Q: What does HSE06 on r²SCAN geometries give for an O atom (bonded to 3 In; 3.60 Å from the defect) at interstitial H (charge +1; as a hydroxyl; nearest metals In at 2.5 Å, In at 2.6 Å, In at 2.7 Å, In at 2.7 Å and In at 2.7 Å) in amorphous In2O3 (a-In2O3) (remark: such values missed their lab check; a learned potential made the glass)?
A: The oxygen-17 quadrupolar coupling C_Q is 4.96 MHz.

Q: What does HSE06 on r²SCAN geometries give for an O atom (bonded to 1 In and 2 Ga; 2.80 Å from the defect) at interstitial H (charge -1; as H on metal; nearest metals Ga at 1.8 Å, In at 1.8 Å, Zn at 2.9 Å, In at 3.0 Å and In at 3.3 Å) in amorphous In-Ga-Zn oxide (In:Ga:Zn = 3:1:2) (remark: such values missed their lab check; a learned potential made the glass; usually not the lowest form at this charge)?
A: The oxygen-17 quadrupolar coupling C_Q is 5.36 MHz.

Task: estimate the HSE06 on r²SCAN geometries result for an O atom (bonded to 3 In and 1 Zn; 2.96 Å from the defect) at interstitial H (charge -1; as H on metal; nearest metals Zn at 1.6 Å, In at 2.1 Å, In at 2.3 Å, Zn at 2.6 Å and Zn at 3.1 Å) in a-InZnO (In:Zn = 1:1) (remark: such values missed their lab check; a learned potential made the glass; usually not the lowest form at this charge; includes a lasting rearrangement of the glass).
Answer: oxygen-17 quadrupolar coupling C_Q 2.87 MHz

Q: What does HSE06 on r²SCAN geometries give for an O atom (neighbours Ga at 1.88 Å (which has 4 O), Ga at 1.91 Å (4 O), In at 2.19 Å (5 O), In at 2.55 Å (6 O); 2.25 Å from the defect) at an O vacancy (charge +2; the missing O was bonded to 4 In and 1 Ga; nearest metals Ga at 2.2 Å, In at 2.2 Å, In at 2.4 Å, In at 2.5 Å and In at 2.6 Å) in a-InGaO (In:Ga = 3:1) (remark: such values missed their lab check; a learned potential made the glass; includes a lasting rearrangement of the glass)?
A: The oxygen-17 quadrupolar coupling C_Q is -2.48 MHz and the quadrupole asymmetry parameter η is 0.77.

Task: estimate the r²SCAN with semicore states result for an O atom (bonded to 3 In and 1 Ga at 1.88 to 2.35 Å) (the lower in coupling of 2 such) in amorphous In-Ga oxide (In:Ga = 2:1) (defect-free, quenched sample 2) (remark: such values missed their lab check; a learned potential made the glass).
Answer: oxygen-17 quadrupolar coupling C_Q -1.66 MHz

Q: What does r²SCAN with semicore states give for an O atom (bonded to 4 In at 2.14 to 2.27 Å) in amorphous In-Ga oxide (In:Ga = 1:1) (defect-free, quenched sample 3) (remark: such values missed their lab check; a learned potential made the glass)?
A: The oxygen-17 quadrupolar coupling C_Q is 2.02 MHz.

Task: estimate the HSE06 on r²SCAN geometries result for an O atom (bonded to 3 Ga; 3.24 Å from the defect) at an O vacancy (charge 0; the missing O was bonded to 3 Ga; nearest metals Ga at 1.4 Å, Ga at 1.5 Å, Ga at 2.3 Å, Ga at 3.2 Å and Ga at 3.6 Å) in amorphous Ga2O3 (a-Ga2O3) (remark: such values missed their lab check; a learned potential made the glass).
Answer: oxygen-17 quadrupolar coupling C_Q 5.68 MHz

Task: estimate the r²SCAN with semicore states result for an O atom (bonded to 1 In, 1 Ga and 1 Zn at 1.80 to 2.06 Å) in a-InGaZnO4 model prepared by cooling at 270 K/ps (melt-quench model no. 1, without defects) (remark: such values missed their lab check; a learned potential made the glass).
Answer: oxygen-17 quadrupolar coupling C_Q 5.12 MHz